- Na2VS2F (space group C2/m, monoclinic), [010]–[100] shear strain: +3.38%: PBEsol+DMFT largest local d moment surviving at long times in the paramagnet 1.701 μB, largest instantaneous d-electron local moment 2.294 μB, ratio of the quasiparticle effective mass to the band mass 3.170
- Fe3Pd3Pt2 (space group Pmmm, orthorhombic): PBEsol+DMFT largest local d moment surviving at long times in the paramagnet 2.844 μB, largest instantaneous d-electron local moment 2.978 μB
- Mo2Si (space group P-31m, trigonal), +1.5% (0001) biaxial strain: PBEsol+DMFT largest local d moment surviving at long times in the paramagnet 0.083 μB, largest instantaneous d-electron local moment 1.764 μB, ratio of the quasiparticle effective mass to the band mass 1.111
- TaFe6Ga (space group P4/mmm, tetragonal), uniaxial strain ∥ [001]: +1.5%: PBEsol+DMFT largest local d moment surviving at long times in the paramagnet 1.471 μB, largest instantaneous d-electron local moment 2.157 μB
- FePtNi14 (space group Amm2, orthorhombic): PBEsol+DMFT largest local d moment surviving at long times in the paramagnet 2.588 μB, largest instantaneous d-electron local moment 2.812 μB
- Co2Al3Ni3 (space group Pm, monoclinic): PBEsol+DMFT largest local d moment surviving at long times in the paramagnet 0.471 μB, largest instantaneous d-electron local moment 1.424 μB, ratio of the quasiparticle effective mass to the band mass 1.682
- IrNi5 (space group P-62m, hexagonal), (0001) in-plane biaxial strain of +1.5%, no out-of-plane cell relaxation: PBEsol+DMFT largest local d moment surviving at long times in the paramagnet 0.305 μB, largest instantaneous d-electron local moment 1.064 μB, ratio of the quasiparticle effective mass to the band mass 1.807
- GdPdBi (space group P4_2/mmc, tetragonal): PBEsol+DMFT largest local d moment surviving at long times in the paramagnet 0.000 μB, largest instantaneous d-electron local moment 0.730 μB, ratio of the quasiparticle effective mass to the band mass 1.004
- MgNb2Pt4Zn (space group R-3m, rhombohedral): PBEsol+DMFT largest local d moment surviving at long times in the paramagnet 0.148 μB, largest instantaneous d-electron local moment 1.730 μB, ratio of the quasiparticle effective mass to the band mass 1.087
- Fe4CoPt3 (space group P4/mmm, tetragonal): PBEsol+DMFT largest local d moment surviving at long times in the paramagnet 2.571 μB, largest instantaneous d-electron local moment 2.804 μB
- Ca4Cu2S5O (space group C2/m, monoclinic): PBEsol+DMFT largest local d moment surviving at long times in the paramagnet 0.015 μB, largest instantaneous d-electron local moment 0.527 μB
- VPd5Si (space group P4/mmm), on the lattice of TiPd5Si: PBEsol+DMFT largest local d moment surviving at long times in the paramagnet 2.089 μB, largest instantaneous d-electron local moment 2.608 μB
- Mo4NbN4 (space group I4/m, tetragonal): PBEsol+DMFT largest local d moment surviving at long times in the paramagnet 0.096 μB, largest instantaneous d-electron local moment 1.684 μB, ratio of the quasiparticle effective mass to the band mass 1.131
- NbAu2Co (space group P4/mmm, tetragonal), at the lattice parameters of NbIr2Co: PBEsol+DMFT largest local d moment surviving at long times in the paramagnet 0.447 μB, largest instantaneous d-electron local moment 1.807 μB, ratio of the quasiparticle effective mass to the band mass 1.337
- VOH3 (space group Aem2): PBEsol+DMFT largest local d moment surviving at long times in the paramagnet 1.696 μB, largest instantaneous d-electron local moment 2.180 μB, ratio of the quasiparticle effective mass to the band mass 4.117
- YV2O6 (space group P-31m, trigonal): PBEsol+DMFT largest local d moment surviving at long times in the paramagnet 0.474 μB, largest instantaneous d-electron local moment 1.482 μB, ratio of the quasiparticle effective mass to the band mass 1.813
- Fe5Ga2Ge (space group I4/mmm, tetragonal): PBEsol+DMFT largest local d moment surviving at long times in the paramagnet 2.293 μB, largest instantaneous d-electron local moment 2.578 μB
- Ti2CoPt2CuAl2 (space group P-4m2, tetragonal): PBEsol+DMFT (remark: not the ground state) largest local d moment surviving at long times in the paramagnet 1.352 μB, largest instantaneous d-electron local moment 1.708 μB
- Heusler Co2MnGa (space group Fm-3m, cubic), +2.4% (001) biaxial strain: PBEsol+DMFT largest local d moment surviving at long times in the paramagnet 3.243 μB, largest instantaneous d-electron local moment 3.466 μB
- TiMoSnS6 (space group R3, rhombohedral): PBEsol+DMFT largest local d moment surviving at long times in the paramagnet 0.408 μB, largest instantaneous d-electron local moment 1.863 μB
- PtCo3Ga4 (space group R3, rhombohedral), at the lattice parameters of PtPd3Ga4: PBEsol+DMFT largest local d moment surviving at long times in the paramagnet 0.612 μB, largest instantaneous d-electron local moment 1.519 μB, ratio of the quasiparticle effective mass to the band mass 2.044
- IrCo2RuSi4 (space group Pmmm), at 5 GPa: PBEsol+DMFT largest local d moment surviving at long times in the paramagnet 0.133 μB, largest instantaneous d-electron local moment 1.380 μB, ratio of the quasiparticle effective mass to the band mass 1.184
- layered perovskite Sr2MoO4, uniaxial [001] strain of +2%, laterally clamped: PBEsol+DMFT largest local d moment surviving at long times in the paramagnet 0.795 μB, largest instantaneous d-electron local moment 1.835 μB, ratio of the quasiparticle effective mass to the band mass 1.937
- VCrMnGe (space group F-43m, cubic): PBEsol+DMFT largest local d moment surviving at long times in the paramagnet 0.805 μB, largest instantaneous d-electron local moment 2.134 μB, ratio of the quasiparticle effective mass to the band mass 1.803
- LiMnPO (space group Pmma, orthorhombic): PBEsol+DMFT largest local d moment surviving at long times in the paramagnet 3.109 μB, largest instantaneous d-electron local moment 3.348 μB
- VGaF3 (space group Pm-3m, cubic), +2% (001) biaxial strain: PBEsol+DMFT largest local d moment surviving at long times in the paramagnet 2.951 μB, largest instantaneous d-electron local moment 2.991 μB
- Pt5Ni3 (space group R-3m, rhombohedral): PBEsol+DMFT largest local d moment surviving at long times in the paramagnet 0.540 μB, largest instantaneous d-electron local moment 1.067 μB, ratio of the quasiparticle effective mass to the band mass 2.023
- Mn5Pt (space group Cmmm), +3.38% shear strain between [001] and [100]: PBEsol+DMFT largest local d moment surviving at long times in the paramagnet 1.984 μB, largest instantaneous d-electron local moment 2.737 μB, ratio of the quasiparticle effective mass to the band mass 3.176
- Nb3Fe2Cu (space group P4/mmm, tetragonal), at the lattice parameters of Hf3Fe2Cu: PBEsol+DMFT largest local d moment surviving at long times in the paramagnet 1.100 μB, largest instantaneous d-electron local moment 2.000 μB, ratio of the quasiparticle effective mass to the band mass 2.307
- ZrPdAuTl (space group F-43m, cubic): PBEsol+DMFT largest local d moment surviving at long times in the paramagnet 0.020 μB, largest instantaneous d-electron local moment 0.712 μB, ratio of the quasiparticle effective mass to the band mass 1.006
- MnHg3Se4 (space group P-43m, cubic), +1% (111) biaxial strain: PBEsol+DMFT largest local d moment surviving at long times in the paramagnet 4.500 μB, largest instantaneous d-electron local moment 4.545 μB
- V2TiZr2N5 (space group R3m, rhombohedral), uniaxial strain ∥ [0001]: -0.75%: PBEsol+DMFT largest local d moment surviving at long times in the paramagnet 1.571 μB, largest instantaneous d-electron local moment 2.240 μB, ratio of the quasiparticle effective mass to the band mass 3.131